Computed values

[r2SCAN meta-GGA] Be2YNbSi2 [P-3m1], under +2% of biaxial strain in the (0001) plane (on the ordered crystal's own axes): average DOS within approximately ±0.4 eV of the Fermi level = 0.243 states/eV per atom
[r²SCAN+rVV10] AlB2-type MgB₂, neutral boron monovacancy, 24-atom supercell: average DOS within approximately ±0.4 eV of the Fermi level = 0.182 states/eV per atom